First-principles data

formula, symmetry, case, functional, calculated band gap E_g [eV]
Sc5Rh4Pd, P4/mmm, -, r2SCAN meta-GGA, 0.00
AgNiS2, P63/mmc, -, PBEsol+DMFT, 0.00
zinc chloride, -, "freestanding sheet, biaxial strain ε_∥ = +0.75%", HSEsol, 6.15
Zn5Se4Te, Immm, -, r2SCAN meta-GGA, 0.00